Calculated properties

the gas-phase reaction Mo(OiPr)6 → Mo(OH)(OiPr)5 + propene | ωB97M(2)//PBE0-D3(BJ) (remark: not checked against measurements) | one-step enthalpic barrier at 298 K 219.1 kJ mol⁻¹
gaseous CF3CH2CH3, name: 1,1,1-trifluoropropane | ωB97M-V//ωB97X-D3(BJ) | C 2p weight in the hole orbital created by vertical ionization 44 % | F 2p weight in the hole orbital created by vertical ionization 30 % | H 1s weight in the hole orbital created by vertical ionization 20 % | rms radius of the hole orbital for vertical ionization 1.8 Å
gaseous Y(EtCp), name: (ethylcyclopentadienyl)yttrium | ωB97M-V//ωB97X-D3(BJ) (remark: not checked against measurements; a ground state's spin is unsure) | vertical ionization potential 5.50 eV | adiabatic IP (cation undergoes rearrangement) 5.30 eV | E(neutral) − E(anion) with both at the neutral equilibrium geometry 0.23 eV | adiabatic electron affinity (EA_a) 0.30 eV
polar orthorhombic (Pca21) HfO2 with Ce on 12.5% of the cation sites, with the dopants filling adjacent cation planes in turn, normal to the polar phase's a axis, stress-free, Hf28Ce4O64 cell, uniform polarization reversal with oxygen crossing the cation planes, through Pbcm | r²SCAN+rVV10 | average relative displacement of anions and cations on polarization reversal 0.709 Å | average dynamical charge per anion along the switching path -2.06 e
bare (101) surface of anatase TiO2, ordered monolayer of the carboxylic acid C13H26O2 (R-COOH → RCOO* + H*, R = dodecyl, H* on a surface anion), grafting density 2.58 molecules/nm², 1 per simulation cell | rev-vdW-DF2 (remark: not checked against measurements) | ΔE_rxn per molecule (vs uncoated surface + gas, negative if favourable) -2.15 eV | SAM formation energy per area vs the unfunctionalized surface and gas-phase precursor (favorable when negative) -5.6 eV/nm²
an isolated pair of neutral Na and Hf atoms, lowest electronic state found, head-on collision, by centre-of-mass energy | scalar-relativistic MP2 (remark: not checked against measurements; lacks spin-orbit coupling, which matters here) | minimum interatomic separation R_min in a collision at 3 eV 2.008 Å | minimum interatomic separation R_min in a collision at 10 eV 1.584 Å | minimum interatomic separation R_min in a collision at 30 eV 1.285 Å | minimum interatomic separation R_min in a collision at 100 eV 0.977 Å
bare W(110), reaction BuPO3H2 → C4H10O3P* + H* (by C-H scission; BuPO3H2 = butylphosphonic acid), 1.13 nm² cell | RPBE//r²SCAN+rVV10 (remark: not checked against measurements) | reaction energy from the separated reactants to the adsorbed products, with the surface annealed -0.47 eV
β-Ga2O3, interstitial Ni, in the lowest-lying minimum on its diffusion path | DFT-r2SCAN (remark: a rival form or path lies close; not checked against measurements) | defect relaxation volume in charge state +2 at EF = E_VBM 15.1 Å^3 | relaxation volume ΔV_rel of the +2 charge state, Fermi energy at the conduction band edge 29.5 Å^3
aqueous cleavage of the Si-C bond of Si(OH)2-CH2 in the ring Si(OH)2CH2(SiH2CH2)2 (a cluster model of SiC or SiCO) by F⁻, 3 extra explicit H2O, [etchant] = 1 M, associative pathway | LC-ωPBE-D3(BJ)/SMD//B3LYP-D4 (remark: this method missed its lab check) | Gibbs free energy barrier at 25 °C (largest rise from the reactants or any preceding minimum) 166.9 kJ mol⁻¹ | per-bond log10 TST rate (rate in s⁻¹) for 1 M etchant at T = 25 °C -16.5
the gas-phase reaction Si(iPr)Cl3 → SiHCl3 + propene | transition-state theory on PBE0-D3(BJ) (remark: not checked against measurements) | base-10 logarithm of the high-pressure limiting rate constant (in s⁻¹) at 200 °C -23.8 | base-10 logarithm of the high-pressure limiting rate constant (in s⁻¹) at 300 °C -17.4 | base-10 logarithm of the high-pressure limiting rate constant (in s⁻¹) at 400 °C -12.9
Hf0.5Zr0.5O2, polar orthorhombic phase (Pca21), (111) layer under equibiaxial strain of -3%, one Hf16Zr16O64 special quasi-random cell, domain-wall-free switching through Pbcm with oxygen displaced across the cation layers | HSE06 on r²SCAN+rVV10 geometries (remark: not checked against measurements) | ΔEsw (switching barrier) 144.0 meV per formula unit
hydroxylated monoclinic ZrO2(-111), with 4.5 bridging OH per nm², carrying the product of MoCl5 → MoCl4* + Cl*, reaction MoCl4* + H2 → MoHCl3* + HCl, at a gas pressure of 10 Pa, in a 1.33 nm² simulation cell | transition-state theory on optB88-vdW//r²SCAN+rVV10 (remark: not checked against measurements; the precursor's own reaction is doubtful; the reference surface relaxed to a lower form; with estimated vibrations) | Arrhenius desorption energy E_des of the gaseous product, T = 250 °C 0.29 eV | base-10 logarithm of the product desorption rate constant in s⁻¹ at 250 °C 13.0
monoclinic (P21/c) ZrO2 with Mg on 3.12% of the cation sites and compensating vacancies on 1.56% of the O sites, clamped to the polar phase's (001) plane at +2% biaxial strain, in its own lowest orientation, one quasi-random Zr31MgO63 cell | r²SCAN+rVV10 (remark: not checked against measurements) | min(apc, bpc, cpc) 5.153 Å | second-longest pseudocubic lattice parameter 5.160 Å | largest pseudocubic lattice parameter 5.367 Å
t-Hf0.5Zr0.5O2:Y (P42/nmc) with 6.25% Y on the cation sublattice and 1.56% charge-compensating V_O on the O sublattice, epitaxial constraint: polar phase (001), biaxial strain -2%, orientation of lowest energy for this phase, 1 SQS, Hf15Zr15Y2O63 | r²SCAN+rVV10 | effective coordination number around Y 7.8 | d_mean(Y), bond length 2.303 Å | effective coordination number around Hf 6.6 | d_mean(Hf), bond length 2.126 Å | effective coordination number around Zr 7.0 | d_mean(Zr), bond length 2.155 Å
gas-phase ion-pair formation e⁻ + InCl2(OEt) → InCl(OEt)⁺ + Cl⁻ + e⁻ | ωB97M-V//ωB97X-D3(BJ) (remark: not checked against measurements) | thermodynamic threshold (T = 0 K) 7.69 eV
Σ17(410)[001] STGB in fcc Al | DFT-r2SCAN (remark: not checked against measurements) | work of separation from the relaxed surface energies of the pristine crystal 1.64 J/m2 | work of separation of the perfect crystal along the grain boundary planes 2.31 J/m2
Hf0.5Zr0.5O2:La,Ga (antipolar Pbca, La = 6.25% of cations, Ga = 6.25% of cations, compensating V_O = 3.12% of O sites), relaxed lattice parameters and positions (zero stress), one Hf14Zr14La2Ga2O62 SQS, no configurational averaging | HSE06 on r²SCAN+rVV10 geometries (remark: not checked against measurements) | energy above the polar orthorhombic phase (Pca2_1) -1.0 meV per formula unit
OH-terminated wz-CoO(0001), 5.7 bridge-bonded OH per nm², a model for cobalt's native oxide, reaction Ru(tmm)(CO)3 → Ru(tmm)(CO)2* + CO (Ru(tmm)(CO)3 = tricarbonyl(trimethylenemethane)ruthenium) at a full inhibitor layer of acetylacetone (enol) (bound by Hacac + OH* → C5H7O2* + H2O; 2.8 per nm²), less one molecule per cell,, at a gas pressure of 10 Pa, in a 1.40 nm² simulation cell | transition-state theory on r²SCAN+rVV10 (remark: not checked against measurements; from a constrained structure, not a true saddle; with estimated vibrations) | log10 of the forward prefactor in s⁻¹ at 250 °C, with the adsorbed state as the initial state 13.0 | log10 of the first-order rate constant for reaction of the adsorbed species, in s⁻¹, at 250 °C -3.6
amorphous Al2O3 with 7.2×10¹⁴ OH/cm², reaction phenol → OPh* + H* (by O-H scission), surface cell area 1.11 nm² | r²SCAN+rVV10 (remark: one patch of a glass that a learned potential made; the slab has a lower form) | qB(reacting Al, TS) from Bader charge analysis 2.60 e | qB(reacting H, TS) from Bader charge analysis 0.62 e
antiparallel bilayer of SnS2 on H-MoTe2 sliding from AbA BaC to AbA CbA stacking, stacking listed bottom to top, anions in uppercase, layers strained to a common in-plane lattice constant | DFT (LDA) (remark: not checked against measurements) | a-axis lattice constant 3.534 Å | change in the electrostatic potential rise from the vacuum below to the vacuum above -7.5 mV | 2D switchable OOP polarization (half the absolute change in dipole moment per area) 0.033 pC/m | sliding energy barrier from AbA BaC stacking 33.80 meV per unit cell | sliding barrier per unit area Eb/A from AbA BaC stacking 3.124 meV Å⁻² | sliding barrier (out of AbA CbA stacking) 20.50 meV per unit cell
(110) face of bare molybdenum, ordered monolayer of the thiol C2H6S (R-SH → RS* + ½ H2, R = ethyl), grafting density 3.58 molecules/nm², 1 per simulation cell | optB88-vdW on rev-vdW-DF2 geometries (remark: this kind of calculation missed its lab check; such changes were mostly too negative; noisy by about 0.05 eV) | WF shift vs. uncoated substrate -1.68 eV
amorphous 5:1:6 indium-gallium-zinc oxide, O atom (bonded to 4 In; 3.10 Å from the defect) at interstitial H (charge +1; as a hydroxyl; nearest metals Zn at 2.4 Å, Zn at 2.4 Å, In at 2.5 Å, Zn at 2.8 Å and In at 2.9 Å) | DFT-r2SCAN (remark: such values missed their lab check; a learned potential made the glass) | ¹⁷O QCC (C_Q) 3.92 MHz | EFG asymmetry parameter η 0.52
the reaction hfac* + N2H4* → Hhfac* + NH2NH* on Ru(0001), Hhfac: hexafluoroacetylacetone (enol), hfac: hexafluoroacetylacetonate | harmonic transition-state theory on rev-vdW-DF2 (remark: this method missed its lab check on barriers) | log10 of the reverse reaction rate per site in s⁻¹ at unit coverages and 300 °C 8.5
the aqueous cleavage of the Ge-O bond of GeCl(OH)2-OGeH3 (a cluster model of GeO2) by HF, 3 further explicit waters, etchant at 1 mol/L, associative path | ωB97M-V/SMD//B3LYP-D4 (remark: this method missed its lab check) | ΔG of the product complex vs. separated reactants (25 °C) 8.7 kJ mol⁻¹